According to r2SCAN+rVV10, Cs2Hg3Te4 (Ibam, orthorhombic) has a shear modulus G of 9 GPa and a Young's modulus of elasticity of 23 GPa.
According to DFT-HSE06, RbSrTiNbO6 (Pm, monoclinic) has a net magnetic moment μ of 0.00 μ_B/atom.